Simulation summary

When Au substituting for Cd in SrCd2PAs in P4mm (1 in 12) is calculated with PET-OMat-S (machine-learned potential), the substitution energy E_sub is 0.2 eV.
When an indium atom occupying a zinc lattice site (3-fold site) in rhombohedral Zn₂SnSiO₆ in R3, rhombohedral (1 of 8 replaced) is calculated with PET-OMat-S (machine-learned potential), the substitution energy E_sub is 0.8 eV.
We ran SevenNet-l3i5 (machine-learned potential) on a silver atom occupying a sodium lattice site in monoclinic NaLiAl₂O₄ in C2/m, monoclinic (1 of 4 replaced) and found that its substitution energy E_sub is 3.6 eV.
We ran DFT (PBEsol) on an indium atom occupying a tin lattice site in monoclinic Y₂Al₃SnSi in Cm, monoclinic (1 of 4 replaced) and found that its substitution energy E_sub is 0.4 eV.